First-principles data

formula & space group & experiment & functional & result \\
\hline
Al$_{6}$As$_{4}$SbP & Cm & - & PBE & mass per unit volume 3.531 g cm⁻³; mean distance to the closest neighbouring atom 2.461 Å; lattice constant a 7.070 Å; unit cell dimension b 12.25 Å; c-axis lattice parameter 7.068 Å; β (conventional cell) 109.4 ° \\
ordered In$_{0.25}$Al$_{0.75}$Sb & Pmm2 & - & PBE & mass per unit volume 4.477 g cm⁻³; mean distance to the closest neighbouring atom 2.716 Å; lattice constant a 4.476 Å; unit cell dimension b 8.956 Å; c-axis lattice parameter 6.318 Å; average distance from Al to its 4 nearest neighbors 2.707 Å \\
Ga$_{5}$BAs$_{6}$ & P31m & - & PBEsol & mass per unit volume 5.294 g cm⁻³; mean distance to the closest neighbouring atom 2.297 Å; lattice constant a 6.751 Å; c-axis lattice parameter 6.429 Å; average distance from B to its 4 nearest neighbors 2.110 Å; average distance from Ga to its 4 nearest neighbors 2.461 Å \\
InAlGa2P4 & Cm & - & PBE & mass per unit volume 3.793 g cm⁻³; mean distance to the closest neighbouring atom 2.404 Å; lattice constant a 14.74 Å; unit cell dimension b 3.957 Å; c-axis lattice parameter 6.871 Å; β (conventional cell) 117.7 ° \\
In$_{2}$Ga$_{2}$Te$_{3}$S & R3m & - & PBE+D3(BJ) & mass per unit volume 5.407 g cm⁻³; mean distance to the closest neighbouring atom 2.652 Å; lattice constant a 4.133 Å; c-axis lattice parameter 48.84 Å; average distance from S to its 3 nearest neighbors 2.517 Å; average distance from Te to its 3 nearest neighbors 2.773 Å \\
Y$_{3}$In$_{3}$GaAlN$_{8}$ & C222 & - & PBEsol & mass per unit volume 6.832 g cm⁻³; mean distance to the closest neighbouring atom 2.213 Å; lattice constant a 6.564 Å; unit cell dimension b 9.170 Å; c-axis lattice parameter 6.622 Å; average distance from In to its 6 nearest neighbors 2.337 Å \\
Sc$_{2}$AlInN$_{4}$ & Pmm2 & - & LDA & mass per unit volume 5.600 g cm⁻³; mean distance to the closest neighbouring atom 2.152 Å; lattice constant a 3.115 Å; unit cell dimension b 4.436 Å; c-axis lattice parameter 6.174 Å; average distance from In to its 6 nearest neighbors 2.233 Å \\
Ga3Al2As5 & Cm & - & LDA & mass per unit volume 4.757 g cm⁻³; mean distance to the closest neighbouring atom 2.433 Å; lattice constant a 13.19 Å; unit cell dimension b 3.980 Å; c-axis lattice parameter 9.743 Å; β (conventional cell) 119.5 ° \\
Ga$_{2}$ScInN$_{4}$ & Pmmm & - & PBE & mass per unit volume 6.570 g cm⁻³; mean distance to the closest neighbouring atom 2.216 Å; lattice constant a 3.173 Å; unit cell dimension b 4.489 Å; c-axis lattice parameter 6.304 Å; average distance from Ga to its 6 nearest neighbors 2.239 Å \\
Li$_{4}$Sc$_{2}$TaNbS$_{8}$ & C2/m & - & PBE & mass per unit volume 3.968 g cm⁻³; mean distance to the closest neighbouring atom 2.539 Å; lattice constant a 12.29 Å; unit cell dimension b 7.000 Å; c-axis lattice parameter 8.785 Å; β (conventional cell) 134.1 ° \\
Li$_{4}$Zn$_{3}$CdAs$_{4}$ & P$\bar{4}$3m & - & PBE & mass per unit volume 4.737 g cm⁻³; mean distance to the closest neighbouring atom 2.599 Å; lattice constant a 6.064 Å; average distance from Cd to its 4 nearest neighbors 2.709 Å; average distance from Zn to its 4 nearest neighbors 2.599 Å \\
Be$_{2}$Mg$_{3}$O$_{5}$ & Imm2 & - & PBEsol & mass per unit volume 2.978 g cm⁻³; mean distance to the closest neighbouring atom 1.765 Å; lattice constant a 3.041 Å; unit cell dimension b 15.98 Å; c-axis lattice parameter 3.924 Å; average distance from Mg to its 4 nearest neighbors 1.963 Å \\
In3SbAs2 & Cmc21 & - & PBEsol & mass per unit volume 5.639 g cm⁻³; mean distance to the closest neighbouring atom 2.669 Å; lattice constant a 13.19 Å; unit cell dimension b 7.612 Å; c-axis lattice parameter 7.228 Å; average distance from Sb to its 4 nearest neighbors 2.814 Å \\
ReW2MoO12 & P4mm & - & PBEsol & mass per unit volume 6.384 g cm⁻³; lattice constant a 5.292 Å; average distance from W to its 5 nearest neighbors 1.871 Å; average distance from Re to its 5 nearest neighbors 1.834 Å \\
ScGaYAlN4 & Pm & - & r2SCAN & mass per unit volume 4.478 g cm⁻³; mean distance to the closest neighbouring atom 1.972 Å; lattice constant a 5.135 Å; unit cell dimension b 3.402 Å; c-axis lattice parameter 6.084 Å; β (conventional cell) 90.02 ° \\
Sn$_{2}$MoWO$_{10}$ & Pm & - & r2SCAN & mass per unit volume 5.060 g cm⁻³; mean distance to the closest neighbouring atom 1.840 Å; lattice constant a 5.444 Å; unit cell dimension b 3.421 Å; β (conventional cell) 90.64 °; average distance from W to its 4 nearest neighbors 1.801 Å \\
MgCdZn$_{3}$O$_{5}$ & Cm & - & PBEsol & mass per unit volume 5.437 g cm⁻³; mean distance to the closest neighbouring atom 1.991 Å; lattice constant a 10.92 Å; unit cell dimension b 3.287 Å; c-axis lattice parameter 8.080 Å; β (conventional cell) 119.6 ° \\
Cs$_{2}$Pd$_{2}$PtSe$_{4}$ & Fmmm & - & r2SCAN & mass per unit volume 6.146 g cm⁻³; mean distance to the closest neighbouring atom 2.770 Å; lattice constant a 6.524 Å; unit cell dimension b 11.38 Å; c-axis lattice parameter 14.41 Å; average distance from Pd to its 4 nearest neighbors 2.481 Å \\
Ta$_{3}$As$_{2}$P & Cmcm & - & PBEsol & mass per unit volume 12.16 g cm⁻³; mean distance to the closest neighbouring atom 2.553 Å; lattice constant a 9.984 Å; unit cell dimension b 5.748 Å; c-axis lattice parameter 6.888 Å; average distance from As to its 6 nearest neighbors 2.601 Å \\
Zr$_{3}$TiGe$_{4}$Si$_{4}$ & C222 & - & r2SCAN & mass per unit volume 5.984 g cm⁻³; mean distance to the closest neighbouring atom 2.653 Å; lattice constant a 8.761 Å; unit cell dimension b 8.973 Å; c-axis lattice parameter 5.114 Å; average distance from Ti to its 10 nearest neighbors 2.809 Å \\
L10 AgAu & - & - & PBE & mass per unit volume 14.22 g cm⁻³; mean distance to the closest neighbouring atom 2.909 Å; average distance from Au to its 12 nearest neighbors 2.931 Å; average distance from Ag to its 12 nearest neighbors 2.931 Å \\
Ti$_{3}$NbLi$_{4}$ & Im$\bar{3}$m & - & PBEsol & mass per unit volume 3.626 g cm⁻³; mean distance to the closest neighbouring atom 2.699 Å; lattice constant a 6.232 Å; average distance from Nb to its 8 nearest neighbors 2.699 Å; average distance from Ti to its 8 nearest neighbors 2.699 Å \\
chalcopyrite AgInSe2 & I-42d & density = 5.81 g/cm³ (chalcopyrite, X-ray), a = 6.095, c = 11.69 Å (chalcopyrite, 298 K) & PBE & mass per unit volume 5.458 g cm⁻³; mean distance to the closest neighbouring atom 2.653 Å; lattice constant a 6.194 Å; c-axis lattice parameter 12.07 Å; average distance from Ag to its 4 nearest neighbors 2.673 Å \\
Ta$_{3}$AlSi$_{2}$C$_{5}$ & Cm & - & PBEsol & mass per unit volume 9.735 g cm⁻³; mean distance to the closest neighbouring atom 1.966 Å; lattice constant a 4.573 Å; unit cell dimension b 10.03 Å; c-axis lattice parameter 5.516 Å; β (conventional cell) 112.3 ° \\
Ge$_{8}$S$_{4}$Te$_{3}$Se & Cm & - & rev-vdW-DF2 & mass per unit volume 5.041 g cm⁻³; mean distance to the closest neighbouring atom 2.517 Å; lattice constant a 8.936 Å; unit cell dimension b 7.822 Å; c-axis lattice parameter 11.90 Å; β (conventional cell) 111.9 ° \\
Sr$_{2}$AlTaO$_{6}$ & P4/mcc & - & PBEsol & mass per unit volume 6.702 g cm⁻³; mean distance to the closest neighbouring atom 2.086 Å; lattice constant a 5.472 Å; c-axis lattice parameter 7.929 Å; average distance from Al to its 6 nearest neighbors 1.941 Å \\
SnHf$_{3}$O$_{8}$ & C2/m & - & PBE & mass per unit volume 8.522 g cm⁻³; mean distance to the closest neighbouring atom 2.092 Å; lattice constant a 9.709 Å; unit cell dimension b 6.467 Å; c-axis lattice parameter 4.855 Å; β (conventional cell) 90.35 ° \\
ordered Zn$_{0.25}$Cd$_{0.75}$Te & P$\bar{4}$3m & - & PBEsol & mass per unit volume 5.876 g cm⁻³; mean distance to the closest neighbouring atom 2.701 Å; lattice constant a 6.366 Å; average distance from Zn to its 4 nearest neighbors 2.645 Å; average distance from Cd to its 4 nearest neighbors 2.796 Å \\
Sn3Si11C2 & Cm & - & PBEsol & mass per unit volume 3.700 g cm⁻³; mean distance to the closest neighbouring atom 2.181 Å; lattice constant a 26.09 Å; unit cell dimension b 3.690 Å; c-axis lattice parameter 6.642 Å; β (conventional cell) 104.7 ° \\
Al$_{3}$In$_{3}$WO$_{12}$ & R3 & - & PBE & mass per unit volume 6.175 g cm⁻³; mean distance to the closest neighbouring atom 1.932 Å; lattice constant a 9.376 Å; c-axis lattice parameter 8.490 Å; average distance from In to its 6 nearest neighbors 2.221 Å; average distance from Al to its 6 nearest neighbors 2.060 Å \\
VW$_{2}$SiGe$_{5}$ & Cm & - & PBEsol & mass per unit volume 10.36 g cm⁻³; mean distance to the closest neighbouring atom 2.615 Å; lattice constant a 12.29 Å; unit cell dimension b 4.618 Å; c-axis lattice parameter 4.670 Å; β (conventional cell) 101.6 ° \\
CsK$_{3}$I$_{2}$Br$_{2}$ & I4/mmm & - & PBE & mass per unit volume 2.951 g cm⁻³; mean distance to the closest neighbouring atom 3.477 Å; lattice constant a 7.277 Å; c-axis lattice parameter 14.11 Å; average distance from K to its 6 nearest neighbors 3.584 Å \\